Relaxed structures from a DFT study of the aqueous cleavage of the Si-O bond of Si(CH3)2(OH)-OSiH3 (a cluster model of a low-k organosilicate) by HF with H3O⁺; 3 further explicit waters, its parts already together

They can include metastable forms and fragments. Learned potentials proposed many of the starting structures.

The reactants' complex (2 C, 1 F, 20 H, 6 O and 2 Si atoms, charge +1, singlet), relaxed in B3LYP-D4 in a continuum of water:
31
pbc="F F F"
C -0.746 -2.264 -1.572
Si 0.235 -1.513 -0.205
C 1.417 -2.636 0.665
O -0.879 -0.921 0.906
O 1.069 -0.197 -0.798
Si 2.456 0.649 -0.448
F -3.033 -0.014 0.329
O -0.233 2.808 0.999
O -0.518 1.246 -2.618
O -1.959 2.151 -0.725
O 0.098 0.722 2.769
H -0.076 -2.64 -2.362
H -1.344 -3.11 -1.196
H -1.43 -1.527 -2.02
H 0.887 -3.514 1.07
H 2.196 -2.993 -0.029
H 1.912 -2.119 1.503
H -0.528 -0.376 1.665
H 2.367 1.948 -1.148
H 3.634 -0.109 -0.931
H 2.566 0.855 1.015
H -0.998 0.661 -3.227
H 0.089 0.659 -2.116
H -0.119 2.109 1.688
H -1.267 2.436 0.004
H -0.359 0.76 3.625
H -1.418 1.792 -1.531
H -2.132 -0.433 0.581
H -0.456 3.621 1.479
H 1.034 0.566 2.981
H -2.466 1.38 -0.354

The products' complex (2 C, 1 F, 20 H, 6 O and 2 Si atoms, charge +1, singlet), relaxed in B3LYP-D4 in a continuum of water:
31
pbc="F F F"
C 3.141 0.144 0.497
Si 1.782 0.939 -0.461
C 2.086 2.626 -1.126
O 0.372 0.979 0.408
O -0.704 -1.418 1.163
Si -0.073 -2.566 2.198
F 1.479 -0.057 -1.741
O -0.814 -1.72 -1.498
O -2.976 0.145 1.581
O -2.53 0.292 -2.262
O -2.055 1.716 -0.213
H 3.389 0.752 1.382
H 4.048 0.045 -0.121
H 2.841 -0.86 0.839
H 2.966 2.629 -1.79
H 1.215 2.987 -1.697
H 2.276 3.33 -0.3
H 0.058 0.138 0.825
H -0.954 -3.758 2.246
H 1.282 -2.971 1.751
H -0.008 -1.917 3.524
H -0.797 -1.644 0.195
H -0.861 -2.605 -1.895
H 0.057 -1.361 -1.754
H -2.231 0.671 -3.104
H -2.993 0.509 2.481
H -2.213 -0.479 1.562
H -2.259 1.199 -1.09
H -1.946 -0.489 -2.097
H -1.071 1.575 -0.039
H -2.507 1.169 0.535

The products' complex (2 C, 1 F, 20 H, 6 O and 2 Si atoms, charge +1, singlet), relaxed in B3LYP-D4 in a continuum of water:
31
pbc="F F F"
C -0.08 -1.21 -1.692
Si 0.119 -0.114 -0.232
C -0.255 1.678 -0.381
O -0.883 -0.729 0.983
O 2.78 0.799 -2.473
Si 3.781 1.624 -1.456
F 1.621 -0.29 0.367
O -1.74 -2.991 1.426
O -1.873 0.318 2.986
O -2.947 -2.102 3.724
O 0.814 2.02 -3.873
H 0.131 -2.257 -1.422
H 0.608 -0.91 -2.496
H -1.112 -1.148 -2.072
H -1.275 1.818 -0.773
H -0.187 2.171 0.602
H 0.453 2.168 -1.065
H -1.193 -1.755 1.108
H 4.678 2.545 -2.207
H 3.024 2.432 -0.466
H 4.604 0.613 -0.754
H -2.2 -2.817 2.287
H -1.05 -3.647 1.619
H -1.255 -0.195 1.837
H -1.219 0.624 3.636
H 2.079 1.286 -2.977
H -2.296 -0.485 3.384
H -2.646 -2.483 4.565
H -3.916 -2.159 3.754
H 1.135 2.559 -4.612
H 0.3 2.635 -3.326
